First-principles data

Crystal  System  Functional  Remark  Result
reaction HF* → F* + H* on Mo/N-terminated β-Mo2N(001)  -  harmonic transition-state theory on rev-vdW-DF2  this method missed its lab check on barriers  log10 of the forward rate constant in s⁻¹ at 200 °C 13.0; log10 of the forward rate constant in s⁻¹ at 300 °C 13.1; log10 of the forward rate constant in s⁻¹ at 400 °C 13.0; common logarithm of the rate constant of the back reaction in s⁻¹ per site, at 300 °C and unit coverages 0.4; log10 of the reactive sticking coefficient at 300 °C 0.0
reaction Me-amd* → CH3NC(CH2)NCH3* + H* on Si-terminated IrSi(011) (axes b < a < c)  Me-amd: N,N'-dimethylacetamidinate  harmonic transition-state theory on RPBE//rev-vdW-DF2  -  log10 of the forward rate constant in s⁻¹ at 200 °C -2.0; log10 of the forward rate constant in s⁻¹ at 300 °C 0.6; log10 of the forward rate constant in s⁻¹ at 400 °C 2.4; common logarithm of the rate constant of the back reaction in s⁻¹ per site, at 300 °C and unit coverages 9.9
O-transfer step from adsorbed CH3CO to the Ir(111) surface, CH3CO* → CH3C* + O*  -  harmonic transition-state theory on r2SCAN+rVV10//rev-vdW-DF2  the same calculation in rev-vdW-DF2 missed its lab check on barriers  log10 of the forward rate constant in s⁻¹ at 200 °C -3.4; log10 of the forward rate constant in s⁻¹ at 300 °C -0.6; log10 of the forward rate constant in s⁻¹ at 400 °C 1.3; common logarithm of the rate constant of the back reaction in s⁻¹ per site, at 300 °C and unit coverages -2.4
Al–ligand bond cleavage in Al(N(CH3)3)* to give Al* + N(CH3)3* on W(110)  -  harmonic transition-state theory on optB88-vdW//rev-vdW-DF2  the same calculation in rev-vdW-DF2 missed its lab check on barriers; the barrier may be too low, as DFT didn't follow the whole path  log10 of the forward rate constant in s⁻¹ at 200 °C 3.3; log10 of the forward rate constant in s⁻¹ at 300 °C 5.0; log10 of the forward rate constant in s⁻¹ at 400 °C 6.2; common logarithm of the rate constant of the back reaction in s⁻¹ per site, at 300 °C and unit coverages 7.8
the reaction Rh(C2H4)2(Cp)* → Rh(cyclo[CCHCHCHCH])(C2H4)2* + H* on Rh(211)  -  harmonic transition-state theory on rev-vdW-DF2  this method missed its lab check on barriers; the barrier may be far too high, as the path may not begin at the reactant's lowest pose; only an estimate, as no saddle converged  log10 of the forward rate constant in s⁻¹ at 200 °C 10.7; log10 of the forward rate constant in s⁻¹ at 300 °C 11.3; log10 of the forward rate constant in s⁻¹ at 400 °C 11.7; common logarithm of the rate constant of the back reaction in s⁻¹ per site, at 300 °C and unit coverages -2.8; log10 of the reactive sticking coefficient at 300 °C 0.0
CHC* → C2* + H* on N/Ti-terminated TiN(100)  -  harmonic transition-state theory on RPBE//rev-vdW-DF2  -  log10 of the forward rate constant in s⁻¹ at 200 °C -11.5; log10 of the forward rate constant in s⁻¹ at 300 °C -7.3; log10 of the forward rate constant in s⁻¹ at 400 °C -4.4; common logarithm of the rate constant of the back reaction in s⁻¹ per site, at 300 °C and unit coverages 7.8
reaction MoHCp(CO)2* → MoHCp(CO)* + CO* on Mo(110)  -  harmonic transition-state theory on r2SCAN+rVV10//rev-vdW-DF2  the same calculation in rev-vdW-DF2 missed its lab check on barriers  log10 of the forward rate constant in s⁻¹ at 200 °C 8.3; log10 of the forward rate constant in s⁻¹ at 300 °C 9.2; log10 of the forward rate constant in s⁻¹ at 400 °C 9.8; common logarithm of the rate constant of the back reaction in s⁻¹ per site, at 300 °C and unit coverages 10.1
the reaction Ni(Me-amd)* → Ni* + Me-amd* on Ni(111)  Me-amd: N,N'-dimethylacetamidinate  harmonic transition-state theory on rev-vdW-DF2  this method missed its lab check on barriers  log10 of the forward rate constant in s⁻¹ at 200 °C 8.8; log10 of the forward rate constant in s⁻¹ at 300 °C 9.5; log10 of the forward rate constant in s⁻¹ at 400 °C 10.0; common logarithm of the rate constant of the back reaction in s⁻¹ per site, at 300 °C and unit coverages 10.7
elementary step CoH(PF3)2* + * → CoH(PF3)* + PF3* on Si-terminated CoSi2(111)  -  harmonic transition-state theory on RPBE//rev-vdW-DF2  -  log10 of the forward rate constant in s⁻¹ at 200 °C 5.7; log10 of the forward rate constant in s⁻¹ at 300 °C 6.9; log10 of the forward rate constant in s⁻¹ at 400 °C 7.7; common logarithm of the rate constant of the back reaction in s⁻¹ per site, at 300 °C and unit coverages -1.8
reaction SiCH3* + H* → CH4* + Si* on Si-terminated ZrSi2(021) (axes c < a < b)  -  harmonic transition-state theory on RPBE//rev-vdW-DF2  -  log10 k_fwd (s⁻¹ per site, unit coverages) at 200 °C -11.6; log10 k_fwd (s⁻¹ per site, unit coverages) at 300 °C -7.3; log10 k_fwd (s⁻¹ per site, unit coverages) at 400 °C -4.2; common logarithm of the rate constant of the back reaction in s⁻¹ per site, at 300 °C and unit coverages -5.7
the reaction NH2* → NH* + H* on Al-terminated Al3Ta(110)  -  harmonic transition-state theory on r2SCAN+rVV10//rev-vdW-DF2  the same calculation in rev-vdW-DF2 missed its lab check on barriers  log10 of the forward rate constant in s⁻¹ at 200 °C -1.4; log10 of the forward rate constant in s⁻¹ at 300 °C 1.1; log10 of the forward rate constant in s⁻¹ at 400 °C 2.9; common logarithm of the rate constant of the back reaction in s⁻¹ per site, at 300 °C and unit coverages 3.5
the reaction NiCp(NO)* → Ni(cyclo[CCHCHCHCH])(NO)* + H* on Ni-terminated δ-Ni2Si(100) (axes b < a < c)  -  harmonic transition-state theory on rev-vdW-DF2  this method missed its lab check on barriers  log10 of the forward rate constant in s⁻¹ at 200 °C 4.0; log10 of the forward rate constant in s⁻¹ at 300 °C 5.7; log10 of the forward rate constant in s⁻¹ at 400 °C 6.9; common logarithm of the rate constant of the back reaction in s⁻¹ per site, at 300 °C and unit coverages 10.9; log10 of the reactive sticking coefficient at 300 °C 0.0
reaction acac* → CH3C(CH)O* + CH3CO* on Al/Co-terminated CoAl(110)  acac: acetylacetonate  harmonic transition-state theory on r2SCAN+rVV10//rev-vdW-DF2  the same calculation in rev-vdW-DF2 missed its lab check on barriers; the slab's lower magnetic state isn't used  log10 of the forward rate constant in s⁻¹ at 200 °C 5.2; log10 of the forward rate constant in s⁻¹ at 300 °C 6.7; log10 of the forward rate constant in s⁻¹ at 400 °C 7.7; common logarithm of the rate constant of the back reaction in s⁻¹ per site, at 300 °C and unit coverages 4.5
Ti(C5H5)Cl3(ad) + AlCl3(ad) → Ti(C5H5)Cl2(ad) + AlCl4(ad) on γ-TiAl(110) (Al-terminated)  -  harmonic transition-state theory on rev-vdW-DF2  this method missed its lab check on barriers; DFT didn't follow the whole path; further bonds break past the saddle  log10 k_fwd (s⁻¹ per site, unit coverages) at 200 °C 8.9; log10 k_fwd (s⁻¹ per site, unit coverages) at 300 °C 9.3; log10 k_fwd (s⁻¹ per site, unit coverages) at 400 °C 9.5; common logarithm of the rate constant of the back reaction in s⁻¹ per site, at 300 °C and unit coverages 5.5
SiFI3* ⟶ SiI3* + F* at the Si-terminated (011) facet of PtSi (lattice constants b < a < c)  -  harmonic transition-state theory on optB88-vdW//rev-vdW-DF2  the same calculation in rev-vdW-DF2 missed its lab check on barriers; a pose with a barely broken bond is lower; the path may rise further; only an estimate, as no saddle converged; further bonds break past the saddle  log10 of the forward rate constant in s⁻¹ at 200 °C 10.8; log10 of the forward rate constant in s⁻¹ at 300 °C 11.2; log10 of the forward rate constant in s⁻¹ at 400 °C 11.4; common logarithm of the rate constant of the back reaction in s⁻¹ per site, at 300 °C and unit coverages -1.5
CH3NC(CH3)NCH_ads → CH3NC(CH3)N_ads + CH_ads step on the Ru/Si-terminated surface of CsCl-type RuSi(110)  -  harmonic transition-state theory on RPBE//rev-vdW-DF2  -  log10 of the forward rate constant in s⁻¹ at 200 °C 2.1; log10 of the forward rate constant in s⁻¹ at 300 °C 4.0; log10 of the forward rate constant in s⁻¹ at 400 °C 5.4; common logarithm of the rate constant of the back reaction in s⁻¹ per site, at 300 °C and unit coverages 5.9
the reaction H2O* → OH* + H* on Ru(0001) precovered with 7.9 O per nm²  1.02 nm² cell  harmonic transition-state theory on optB88-vdW//rev-vdW-DF2  the same calculation in rev-vdW-DF2 missed its lab check on clean surfaces' barriers  log10 of the forward rate constant in s⁻¹ at 200 °C 2.5; log10 of the forward rate constant in s⁻¹ at 300 °C 4.3; log10 of the forward rate constant in s⁻¹ at 400 °C 5.6; common logarithm of the rate constant of the back reaction in s⁻¹ per site, at 300 °C and unit coverages 8.8; log10 of the reactive sticking coefficient at 300 °C, neglecting site blocking by the layer -5.4
splitting of chemisorbed C2H5 into adsorbed CH3CH and a hydrogen adatom on Si-terminated NiSi2(111)  -  harmonic transition-state theory on rev-vdW-DF2  this method missed its lab check on barriers  log10 of the forward rate constant in s⁻¹ at 200 °C -5.0; log10 of the forward rate constant in s⁻¹ at 300 °C -1.9; log10 of the forward rate constant in s⁻¹ at 400 °C 0.3; common logarithm of the rate constant of the back reaction in s⁻¹ per site, at 300 °C and unit coverages 6.7
reaction AlCpCl2* → AlCpCl* + Cl* on Al-terminated RuAl(100)  -  harmonic transition-state theory on rev-vdW-DF2  this method missed its lab check on barriers  log10 of the forward rate constant in s⁻¹ at 200 °C 8.2; log10 of the forward rate constant in s⁻¹ at 300 °C 9.0; log10 of the forward rate constant in s⁻¹ at 400 °C 9.6; common logarithm of the rate constant of the back reaction in s⁻¹ per site, at 300 °C and unit coverages 12.3; log10 of the reactive sticking coefficient at 300 °C 0.0
the reaction MoBr2* + H* → MoBr* + HBr* on Si-terminated Mo3Si(110)  -  harmonic transition-state theory on r2SCAN+rVV10//rev-vdW-DF2  the same calculation in rev-vdW-DF2 missed its lab check on barriers  log10 k_fwd (s⁻¹ per site, unit coverages) at 200 °C -0.3; log10 k_fwd (s⁻¹ per site, unit coverages) at 300 °C 2.1; log10 k_fwd (s⁻¹ per site, unit coverages) at 400 °C 3.8; common logarithm of the rate constant of the back reaction in s⁻¹ per site, at 300 °C and unit coverages 12.6
elementary step Al(CH3)F* + * → AlF* + CH3* on Al-terminated Al3Ti(110)  -  harmonic transition-state theory on r2SCAN+rVV10//rev-vdW-DF2  the same calculation in rev-vdW-DF2 missed its lab check on barriers  log10 of the forward rate constant in s⁻¹ at 200 °C 6.0; log10 of the forward rate constant in s⁻¹ at 300 °C 7.5; log10 of the forward rate constant in s⁻¹ at 400 °C 8.3; common logarithm of the rate constant of the back reaction in s⁻¹ per site, at 300 °C and unit coverages 13.1
the reaction CO* → C* + O* on Ni/Si-terminated NiSi(010) (axes b < a < c)  -  harmonic transition-state theory on rev-vdW-DF2  this method missed its lab check on barriers  log10 of the forward rate constant in s⁻¹ at 200 °C 0.0; log10 of the forward rate constant in s⁻¹ at 300 °C 2.0; log10 of the forward rate constant in s⁻¹ at 400 °C 3.5; common logarithm of the rate constant of the back reaction in s⁻¹ per site, at 300 °C and unit coverages -5.2; log10 of the reactive sticking coefficient at 300 °C -3.2
*Si2H6 + *F → *SiH3SiH2 + *HF on MoSi2(10-11) (hexagonal, Si-terminated)  -  harmonic transition-state theory on r2SCAN+rVV10//rev-vdW-DF2  the same calculation in rev-vdW-DF2 missed its lab check on barriers  log10 k_fwd (s⁻¹ per site, unit coverages) at 200 °C -4.5; log10 k_fwd (s⁻¹ per site, unit coverages) at 300 °C -1.6; log10 k_fwd (s⁻¹ per site, unit coverages) at 400 °C 0.4
AlBr2Cl* → AlBr2* + Cl* on Al/Sc-terminated Al3Sc(111)  -  harmonic transition-state theory on rev-vdW-DF2  this method missed its lab check on barriers  log10 of the forward rate constant in s⁻¹ at 200 °C 10.4; log10 of the forward rate constant in s⁻¹ at 300 °C 10.7; log10 of the forward rate constant in s⁻¹ at 400 °C 11.0; common logarithm of the rate constant of the back reaction in s⁻¹ per site, at 300 °C and unit coverages 9.7; log10 of the reactive sticking coefficient at 300 °C 0.0
reaction Al(acac)* → Al* + acac* on Al/Ir-terminated IrAl(110)  acac: acetylacetonate  harmonic transition-state theory on RPBE//rev-vdW-DF2  -  log10 of the forward rate constant in s⁻¹ at 200 °C -20.3; log10 of the forward rate constant in s⁻¹ at 300 °C -14.6; log10 of the forward rate constant in s⁻¹ at 400 °C -10.5; common logarithm of the rate constant of the back reaction in s⁻¹ per site, at 300 °C and unit coverages 8.4
the reaction CCCHCCHO* + O* → CCCHCCO* + OH* on Cu(111)  -  harmonic transition-state theory on optB88-vdW//rev-vdW-DF2  the same calculation in rev-vdW-DF2 missed its lab check on barriers  log10 k_fwd (s⁻¹ per site, unit coverages) at 200 °C 1.2; log10 k_fwd (s⁻¹ per site, unit coverages) at 300 °C 3.4; log10 k_fwd (s⁻¹ per site, unit coverages) at 400 °C 5.0; common logarithm of the rate constant of the back reaction in s⁻¹ per site, at 300 °C and unit coverages 1.9
SiClOH(ads) → SiOH(ads) + Cl(ads) on Si-terminated tetragonal WSi2(112)  -  harmonic transition-state theory on RPBE//rev-vdW-DF2  -  log10 of the forward rate constant in s⁻¹ at 200 °C 9.0; log10 of the forward rate constant in s⁻¹ at 300 °C 9.7; log10 of the forward rate constant in s⁻¹ at 400 °C 10.1
splitting of adsorbed TaCl2 into adsorbed TaCl and one chlorine adatom on the nitrogen-terminated (10-11) plane of epsilon-phase TaN  -  harmonic transition-state theory on RPBE//rev-vdW-DF2  -  log10 of the forward rate constant in s⁻¹ at 200 °C 9.8; log10 of the forward rate constant in s⁻¹ at 300 °C 10.3; log10 of the forward rate constant in s⁻¹ at 400 °C 10.7; common logarithm of the rate constant of the back reaction in s⁻¹ per site, at 300 °C and unit coverages 7.3
reaction RhF* + H* → Rh* + HF* on Si-terminated MnP-type RhSi(011) (axes b < a < c)  -  harmonic transition-state theory on optB88-vdW//rev-vdW-DF2  the same calculation in rev-vdW-DF2 missed its lab check on barriers; a bond is so stretched that an adsorbate may be little more than its pieces; the saddle is only one stage's, and another may be higher; the barrier may be far too high, as the path may not begin at the reactant's lowest pose; the path may not begin at the reactant's pose; DFT didn't follow the whole path  log10 k_fwd (s⁻¹ per site, unit coverages) at 200 °C 1.7; log10 k_fwd (s⁻¹ per site, unit coverages) at 300 °C 3.7; log10 k_fwd (s⁻¹ per site, unit coverages) at 400 °C 5.0
H transfer from adsorbed CH3NH to the Si/Ti-terminated C54-TiSi2(131) surface (unit cell with a < b < c) to give CH3N* and H*  -  harmonic transition-state theory on rev-vdW-DF2  this method missed its lab check on barriers  log10 of the forward rate constant in s⁻¹ at 200 °C 4.0; log10 of the forward rate constant in s⁻¹ at 300 °C 5.6; log10 of the forward rate constant in s⁻¹ at 400 °C 6.8; common logarithm of the rate constant of the back reaction in s⁻¹ per site, at 300 °C and unit coverages 0.5
dissociation of adsorbed Co(CH3CH(CH2)NC(CH3)NCH(CH3)CH3) into adsorbed Co and adsorbed CH3CH(CH2)NC(CH3)NCH(CH3)CH3 on Co/Si-terminated CoSi(100)  -  harmonic transition-state theory on r2SCAN+rVV10//rev-vdW-DF2  the same calculation in rev-vdW-DF2 missed its lab check on barriers; the energy of spin polarization is rev-vdW-DF2's; DFT didn't follow the whole path; the slab's lower magnetic state isn't used  log10 of the forward rate constant in s⁻¹ at 200 °C 0.4; log10 of the forward rate constant in s⁻¹ at 300 °C 2.5; log10 of the forward rate constant in s⁻¹ at 400 °C 4.0; common logarithm of the rate constant of the back reaction in s⁻¹ per site, at 300 °C and unit coverages 7.6
reaction Si3H8* + I* → SiH3SiH2SiH2* + HI* on Sc/Si-terminated ScSi(010) (axes c < a < b)  -  harmonic transition-state theory on r2SCAN+rVV10//rev-vdW-DF2  the same calculation in rev-vdW-DF2 missed its lab check on barriers; the program warned about an electronic state; only an estimate, as no saddle converged  log10 k_fwd (s⁻¹ per site, unit coverages) at 200 °C -15.9; log10 k_fwd (s⁻¹ per site, unit coverages) at 300 °C -10.7; log10 k_fwd (s⁻¹ per site, unit coverages) at 400 °C -7.1; common logarithm of the rate constant of the back reaction in s⁻¹ per site, at 300 °C and unit coverages 8.3